- Ca3V2O8 (C2/m): DFT (r2SCAN) electron polaron level depth (E_CBM − ε_pol) 2.01 eV, energy gain on self-trapping of an excess electron 0.84 eV, electron self-trapping energy at a metal or metalloid site 0.84 eV
- wolframite-type MnMoO4 (P2/c), (010)-oriented surface: r²SCAN+U E_ads(H2O) on a metal or metalloid ion -0.80 eV, E_ads(NH3) on a metal or metalloid ion -0.97 eV, relative energy of adsorption ΔE_ad(H2O) − ΔE_ad(NH3) at a surface metal or metalloid ion 0.17 eV
- Ba3Ho2O6 (I4/mmm), Th on Ho's site: the study of a defect in HSE06 (with r²SCAN's lattice and size correction) (remark: 4f levels left out) donor level below the CBM (HSE06) 0.70 eV, E_A − E_VBM of the defect (HSE06) 3.72 eV, ionisation energy of the defect's deepest level with respect to the nearer band edge (HSE06) 0.70 eV
- LaPd2Zn9 (I41/amd): DFT (r2SCAN) bulk modulus K 103 GPa
- Pb2ZrSe4 (Pbam): r²SCAN+rVV10 net magnetic moment μ 0.00 μB/atom
- LaPt6B2 (P6/mmm): DFT (r2SCAN) bulk modulus K 183 GPa
- Hf3InN (Cmcm), (041)-oriented surface: DFT (r2SCAN) workfunction 4.26 eV
- AsSe2 (C2): vdW-DF3-opt2 net magnetic moment μ 0.00 μB/atom
- UNbC2 (R-3m): DFT (PBEsol) shear modulus G 131 GPa, modulus of elasticity 334 GPa
- Ag2ZnGeTeS3 (Cm), (021)-oriented surface: DFT (r2SCAN) surface energy 0.39 J m-2
- Pt5ZnAl2 (Pbam), (041) surface, slab: large: DFT (r2SCAN) F adsorption energy (r2SCAN) -1.015 eV
- Mg7CdAl8O8N8 (P1): hybrid DFT (HSE06) E_form -1.98 eV atom⁻¹
- BaMn(AsO4)2 (C2/m): r²SCAN+U shear modulus G 45 GPa, modulus of elasticity 109 GPa
- K3La(PO4)2 (P21/m): hybrid DFT (HSE06) computed minimum vertical gap between the valence and conduction bands 6.84 eV
- Cd3Zn2TeSe4 (Imm2), (110)-oriented surface: DFT (r2SCAN) surface energy 0.46 J m-2
- K3Tl(TeO3)2 (P-3): DFT (r2SCAN) shear modulus G 14 GPa, modulus of elasticity 36 GPa
- half-Heusler LiZnAs (F-43m), (110) surface: RPBE H adsorption energy (RPBE) 0.66 eV
- MnP-type NiSi: DFT (r2SCAN) shear modulus G 92 GPa, modulus of elasticity 236 GPa [experiment: NiSi (Pnma): Young's modulus = 132 GPa (average for polycrystalline thin film)]
- Tb5Se4 (R-3m): r²SCAN+rVV10 crystallographic density D_x 8.16 g cm⁻³, formation energy with respect to competing phases 30 meV/atom, Fermi-level density of states 0.55 per eV per atom
- ScGaO3 (R-3): DFT (r2SCAN) net magnetic moment μ 0.00 μB/atom
- AgZn2GaSe4 (I-42m): DFT (r2SCAN) crystallographic density D_x 5.45 g cm⁻³, formation energy with respect to competing phases 9 meV/atom, E_coh per atom 3.03 eV atom⁻¹
- Ag3Bi8S13 (C2/m): r²SCAN+rVV10 net magnetic moment μ 0.00 μB/atom
- Mn2Pd3 (I4/mmm), (107)-oriented surface: DFT (r2SCAN) surface energy 1.61 J m-2
- BiInO4 (P2/c): G0W0 with the Wannier-Mott model (from r²SCAN) (remark: with the binding by the Wannier-Mott model) computed optical bandgap at the G0W0/BSE level 0.99 eV, lowest direct exciton energy (G0W0+BSE) 1.00 eV
- Cr3RhN (Pm-3m): DFT (PBEsol) max. atomic moment 1.02 μB, volume magnetization μ_0M 0.08 T, Fermi-level spin polarization magnitude 8 %, E(lowest non-FM order) − E(FM) -15 meV per magnetic atom
- Mg2TeO5 (Cmcm), (010) surface: DFT (r2SCAN) surface energy 0.90 J m-2
- CuZn2AlS4 (I-42m): the study of doping limits (r²SCAN, against HSE06's band edges) n-type Fermi-level limit below E_C 1.13 eV, p-type pinning level E_pin − E_VBM 0.42 eV, larger of the n-type and p-type doping limits 1.13 eV
- CrSi23O48 (C2): DFT (r2SCAN) crystallographic density D_x 2.66 g cm⁻³, formation energy with respect to competing phases 18 meV/atom, E_coh per atom 6.40 eV atom⁻¹
- Nd4Pt3Ga16 (P4/mmm): DFT (r2SCAN) crystallographic density D_x 8.66 g cm⁻³, formation energy with respect to competing phases 26 meV/atom, Fermi-level density of states 0.22 per eV per atom
- Hf3Ti2Sb3 (P63/mcm): DFT (r2SCAN) mean atomic volume 20.2 Å^3/atom
- Al2GeTe (I-42d), (102)-oriented surface: DFT (r2SCAN) surface energy 0.72 J m-2
- NaTbCdTe3 (Cmcm): r²SCAN+rVV10 shear modulus G 12 GPa, modulus of elasticity 32 GPa